First-principles data

| Formula | Case | Method | Highest occupied energy level in the top half of the slab with respect to vacuum [eV] | Vacuum-referenced CBM projected on the upper half of the slab [eV] |
|---|---|---|---|---|
| (1$\bar{1}$02)-oriented α-phase Al$_2$O$_3$ (initially adsorbate-free) with 2 F substituted per O removed, at 0.8 O removed per nm² | in-plane supercell area: 1.22 nm2 | r2SCAN+rVV10 | -7.09 | -2.08 |